Computed values

| Formula | Symmetry | System | Theory | Remark | Result |
|---|---|---|---|---|---|
| Ir | Fm-3m | O-S pair (O off-centre on a vacant Ir site and S off-centre on a vacant Ir site), 108-site supercell, 2.92 Å apart, on lattice sites 2.72 Å apart, sharing no host neighbours, O beside 3 Ir, S beside 4 Ir | PBEsol on rescaled r2SCAN geometries | the same calculation in r2SCAN missed its lab check on indium's pairs in Cu and Ag; may include binding to the vacancies beside the guests | E$_{b}$ (positive if bound) 0.768 eV |
| one Mn adatom on freestanding perfect 1H-WSe$_{2}$ monolayer with the in-plane lattice expanded by 4% biaxially | - | - | r2SCAN+rVV10 | this method missed its lab check | E$_{sheet}$ + E$_{free}$ atom − E$_{sheet}$+atom at the most stable site 1.42 eV; transition-state energy for penetration relative to the free atom -0.18 eV; E$_{f}$ at the lowest-energy site (μ_Mn = bulk Mn) 2.04 eV; E$_{TS}$ for penetration vs. bulk Mn 3.27 eV |
| ruthenium (Ru) | P6$_{3}$/mmc | Mn_Ru-O_i pair, 96-site supercell, 2.81 Å apart, sharing 3 host neighbours, O beside 4 Ru | PBEsol on rescaled r2SCAN geometries | not checked against measurements; the functionals find different magnetic states; may not be converged with the k-mesh | E$_{b}$ (positive if bound) -0.034 eV |
| ruthenium aluminide (RuAl) | Pm-3m | H-O interstitial pair, CsCl type structure, 108-site supercell, 3.95 Å apart, sharing no host neighbours, H beside 2 Ru and 2 Al, O beside 2 Al | PBEsol on rescaled r2SCAN geometries | not checked against measurements | E$_{b}$ (positive if bound) -0.027 eV |
| nickel monosilicide (NiSi) | Pnma | interstitial-substitutional H-O pair, with O replacing Ni and displaced from the ideal lattice site,, MnP type structure, 96-site supercell, 2.53 Å apart, sharing no host neighbours, H beside 1 Si and 2 Ni, O beside 3 Si | r²SCAN | not checked against measurements; may include binding to the vacancy beside O | E$_{b}$ (positive if bound) 0.461 eV |
| one Cd atom on suspended single-layer 1T-PtSe$_{2}$ with a closest-spaced pair of V_Se, one per face | - | - | HSE06+rVV10 on r2SCAN+rVV10 geometries | the same calculation in r2SCAN+rVV10 missed its lab check | E$_{sheet}$ + E$_{free}$ atom − E$_{sheet}$+atom at the most stable site 1.87 eV; transition-state energy for penetration relative to the free atom -0.88 eV; energy of the lowest-energy site referenced to the adatom on the pristine sheet -1.62 eV; transition-state energy of through-layer migration, adatom on the pristine layer as reference -0.63 eV |
| molybdenum (Mo) | Im-3m | B-O interstitial pair, 108-site supercell, 3.54 Å apart, sharing 1 host neighbour, B beside 6 Mo, O beside 5 Mo | RPBE on rescaled r2SCAN geometries | not checked against measurements; the interaction reaches far, so further shells and periodic images may matter | E$_{b}$ (positive if bound) 0.436 eV |
| copper (Cu) | Fm-3m | Zn-Cl complex formed by replacing two Cu atoms with one Zn and one Cl, 108-site supercell, 4.39 Å apart, on lattice sites 4.37 Å apart, sharing 2 host neighbours | PBEsol on rescaled r2SCAN geometries | the same calculation in r2SCAN missed its lab check on indium's pairs in Cu and Ag | E$_{b}$ (positive if bound) -0.006 eV |
| single Ru atom on freestanding pristine monolayer 1T-PtSe$_{2}$ | - | - | RPBE on r2SCAN+rVV10 geometries | the same calculation in r2SCAN+rVV10 missed its lab check; may not be converged; at its deepest site the atom has taken the place of one Pt, which it pushed off | E$_{sheet}$ + E$_{free}$ atom − E$_{sheet}$+atom at the most stable site 3.57 eV |
| single Al atom on freestanding pristine monolayer 1T-ZrS$_{2}$ | - | - | r2SCAN+rVV10 | this method missed its lab check | E$_{sheet}$ + E$_{free}$ atom − E$_{sheet}$+atom at the most stable site 2.58 eV; E$_{f}$ at the lowest-energy site (μ_Al = bulk Al) 1.16 eV |
| lone Cs atom on a substrate-free pristine InSe single layer | - | - | HSE06+rVV10 on r2SCAN+rVV10 geometries | the same calculation in r2SCAN+rVV10 missed its lab check; may not be converged | E$_{sheet}$ + E$_{free}$ atom − E$_{sheet}$+atom at the most stable site 1.81 eV; transition-state energy for penetration relative to the free atom 1.18 eV |
| one Cl atom on free-standing graphene with an N-substituted divacancy (4 rim atoms replaced) | - | - | HSE06-D3(BJ) on r2SCAN+rVV10 geometries | barely checked against measurements; a lower site may be missing | atomic binding energy at the strongest binding site (free-atom reference, exothermic positive) 0.59 eV; adsorption energy vs ½ Cl$_{2}$ at the lowest-energy site 0.73 eV; energy of the deepest site relative to adsorption on the pristine sheet 0.09 eV |
| cobalt (Co) | Fm-3m | Mn_Co-H_i pair, 108-site supercell, 1.84 Å apart, sharing 4 host neighbours, H beside 5 Co | r²SCAN | not checked against measurements; r2SCAN overstates cobalt's moment | E$_{b}$ (positive if bound) 0.095 eV |
| individual Zr atom on a free-standing 1H-MoSe$_{2}$ monolayer in which O occupies one Se site of the upper Se plane | - | - | HSE06+rVV10 on r2SCAN+rVV10 geometries | the same calculation in r2SCAN+rVV10 missed its lab check; a lower state that displaces an atom of the sheet isn't counted | E$_{sheet}$ + E$_{free}$ atom − E$_{sheet}$+atom at the most stable site 4.67 eV; energy of the lowest-energy site referenced to the adatom on the pristine sheet -2.09 eV |